- Ba$_{2}$GaGe$_{4}$Ir$_{4}$ (Cmcm): r²SCAN mean Bader charge on barium atoms 1.28 e, mean Bader charge on iridium atoms -1.00 e, mean Bader charge on gallium atoms 0.46 e, mean Bader charge on germanium atoms 0.24 e
- C$_{12}$H$_{14}$ClN$_{5}$O$_{2}$S (P$\bar{1}$): r²SCAN+rVV10 mean Bader charge on carbon atoms 0.35 e, mean Bader charge on hydrogen atoms 0.22 e, mean Bader charge on oxygen atoms -1.19 e, mean Bader charge on nitrogen atoms -0.92 e, mean Bader charge on sulfur atoms -0.03 e, mean Bader charge on chlorine atoms -0.28 e
- barium hexafluororhodate(IV) (R$\bar{3}$): r²SCAN mean Bader charge on barium atoms 1.79 e, mean Bader charge on rhodium atoms 2.01 e, mean Bader charge on fluorine atoms -0.63 e
- Ge$_{3}$La$_{2}$MnPd$_{4}$ (P$\bar{4}$m2): r²SCAN mean Bader charge on lanthanum atoms 1.59 e, mean Bader charge on manganese atoms 0.66 e, mean Bader charge on palladium atoms -0.84 e, mean Bader charge on germanium atoms -0.16 e
- Br$_{6}$In$_{3}$NaRb$_{2}$ (C2/m): r²SCAN+rVV10 mean Bader charge on rubidium atoms 0.83 e, mean Bader charge on sodium atoms 0.88 e, mean Bader charge on indium atoms 0.71 e, mean Bader charge on bromine atoms -0.78 e
- AuCu$_{6}$Ge$_{2}$ (Immm): r²SCAN mean Bader charge on copper atoms 0.10 e, mean Bader charge on gold atoms -0.45 e, mean Bader charge on germanium atoms -0.06 e
- MgPrRh (Pnma): r²SCAN mean Bader charge on praseodymium atoms 1.28 e, mean Bader charge on magnesium atoms 1.37 e, mean Bader charge on rhodium atoms -2.66 e
- PdSe$_{2}$Ti (C2/m): r²SCAN+rVV10 mean Bader charge on palladium atoms -0.09 e, mean Bader charge on titanium atoms 1.62 e, mean Bader charge on selenium atoms -0.76 e
- calcium bromide chloride (P3m1): r²SCAN+rVV10 mean Bader charge on calcium atoms 1.58 e, mean Bader charge on bromine atoms -0.77 e, mean Bader charge on chlorine atoms -0.81 e
- CrPd$_{3}$Ti$_{4}$ (P4/mmm): r²SCAN mean Bader charge on titanium atoms 1.21 e, mean Bader charge on chromium atoms -0.97 e, mean Bader charge on palladium atoms -1.29 e
- La2Cu3Ga5 (P-4m2): r²SCAN mean Bader charge on lanthanum atoms 1.49 e, mean Bader charge on copper atoms -0.44 e, mean Bader charge on gallium atoms -0.33 e
- YRhCu4 (Cmmm): r²SCAN mean Bader charge on yttrium atoms 1.78 e, mean Bader charge on rhodium atoms -0.87 e, mean Bader charge on copper atoms -0.23 e
- CaGe$_{2}$Ni$_{2}$Sc (P$\bar{3}$m1): r²SCAN mean Bader charge on calcium atoms 1.42 e, mean Bader charge on scandium atoms 1.54 e, mean Bader charge on nickel atoms -0.63 e, mean Bader charge on germanium atoms -0.85 e
- Ag$_{2}$Al$_{3}$Ba$_{2}$ (C2/m): r²SCAN mean Bader charge on barium atoms 1.21 e, mean Bader charge on silver atoms -1.29 e, mean Bader charge on aluminum atoms 0.05 e
- Bi$_{2}$PTi$_{4}$ (I4/mcm): r²SCAN mean Bader charge on titanium atoms 1.04 e, mean Bader charge on bismuth atoms -1.17 e, mean Bader charge on phosphorus atoms -1.82 e
- La$_{5}$STe$_{5}$ (C2/m): r²SCAN+rVV10 mean Bader charge on lanthanum atoms 1.60 e, mean Bader charge on tellurium atoms -1.28 e, mean Bader charge on sulfur atoms -1.58 e
- GaLi$_{2}$Mo$_{4}$O$_{16}$Rb$_{3}$ (I$\bar{4}$2d): r²SCAN mean Bader charge on rubidium atoms 0.90 e, mean Bader charge on lithium atoms 0.90 e, mean Bader charge on gallium atoms 1.99 e, mean Bader charge on molybdenum atoms 2.70 e, mean Bader charge on oxygen atoms -1.08 e
- Nb5Si3N (P63/mcm): r²SCAN mean Bader charge on niobium atoms 1.07 e, mean Bader charge on silicon atoms -1.23 e, mean Bader charge on nitrogen atoms -1.65 e
- IrRh$_{2}$V$_{3}$ (Cmmm): r²SCAN mean Bader charge on vanadium atoms 1.11 e, mean Bader charge on rhodium atoms -1.00 e, mean Bader charge on iridium atoms -1.31 e
- B$_{6}$Pd$_{12}$Sr (R$\bar{3}$m): r²SCAN mean Bader charge on strontium atoms 1.52 e, mean Bader charge on palladium atoms -0.16 e, mean Bader charge on boron atoms 0.07 e
- BiGaSr$_{4}$ (C2/c): r²SCAN mean Bader charge on strontium atoms 1.14 e, mean Bader charge on gallium atoms -2.34 e, mean Bader charge on bismuth atoms -2.22 e
- AgMg$_{2}$Pt$_{2}$Sc$_{5}$ (P4/mbm): r²SCAN mean Bader charge on scandium atoms 1.40 e, mean Bader charge on magnesium atoms 0.66 e, mean Bader charge on platinum atoms -3.09 e, mean Bader charge on silver atoms -2.14 e
- Pt$_{2}$Sc$_{3}$Si$_{4}$ (C2/m): r²SCAN mean Bader charge on scandium atoms 1.61 e, mean Bader charge on platinum atoms -2.05 e, mean Bader charge on silicon atoms -0.18 e
- Ga$_{4}$Pd$_{4}$Pt$_{5}$ (I4/m): r²SCAN mean Bader charge on palladium atoms -0.21 e, mean Bader charge on platinum atoms -0.51 e, mean Bader charge on gallium atoms 0.85 e
- C8H18Cl4Si2 (P-1): r²SCAN+rVV10 mean Bader charge on silicon atoms 2.16 e, mean Bader charge on carbon atoms -0.19 e, mean Bader charge on hydrogen atoms 0.02 e, mean Bader charge on chlorine atoms -0.77 e
- GaO$_{8}$Si$_{3}$Tl (P$\bar{1}$): r²SCAN mean Bader charge on thallium atoms 0.85 e, mean Bader charge on gallium atoms 2.03 e, mean Bader charge on silicon atoms 3.35 e, mean Bader charge on oxygen atoms -1.62 e
- InLaPd (P$\bar{6}$2m): r²SCAN mean Bader charge on lanthanum atoms 1.44 e, mean Bader charge on palladium atoms -1.23 e, mean Bader charge on indium atoms -0.20 e
- Sr4CeHfO8 (P2/m): r²SCAN mean Bader charge on strontium atoms 1.57 e, mean Bader charge on cerium atoms 2.29 e, mean Bader charge on hafnium atoms 2.67 e, mean Bader charge on oxygen atoms -1.41 e
- CuGe$_{4}$Hf$_{2}$ (Cmcm): r²SCAN mean Bader charge on hafnium atoms 1.54 e, mean Bader charge on copper atoms -0.16 e, mean Bader charge on germanium atoms -0.73 e
- Ag$_{2}$BaSeSiTe$_{3}$ (P1): r²SCAN+rVV10 mean Bader charge on silver atoms 0.18 e, mean Bader charge on barium atoms 1.45 e, mean Bader charge on silicon atoms 1.27 e, mean Bader charge on tellurium atoms -0.67 e, mean Bader charge on selenium atoms -1.08 e
- MoRhTa$_{2}$ (P4/mmm): r²SCAN mean Bader charge on tantalum atoms 0.93 e, mean Bader charge on molybdenum atoms -0.56 e, mean Bader charge on rhodium atoms -1.30 e
- LaTh3N4 (Cmmm): r²SCAN mean Bader charge on lanthanum atoms 1.51 e, mean Bader charge on thorium atoms 2.04 e, mean Bader charge on nitrogen atoms -1.91 e